The reaction Al* + 3 F* + Al(CH3)3(g) → Al vacancy + AlF2(CH3)(g) + AlF(CH3)2(g) at a top Al atom (originally bonded to 5 F) on α-AlF3(01-12) at its fivefold site (1.92 nm² cell) was studied in r²SCAN+rVV10 (remark: this method missed its lab check on which materials etch), where its ΔE_overall per atom removed equals 5.29 eV.

Within r²SCAN+rVV10 with HSE06 band edges, Mo-site Ni in 3R-MoS2 (remark: such peaks were too low in GaN; this method missed its lab check on levels) is found to have an Eem (radiative e⁻ capture, initial charge 0) of 0.82 eV.